First-principles data

We ran r2SCAN meta-GGA on a Ca_i center in Mn2Fe(CN)6 in P-31m, trigonal (remark: with one Mn atom pushed out of its site) and found that its voltage for one added Ca atom is 0.57 V and its volume that one added Ca atom takes up is 19.4 Å³.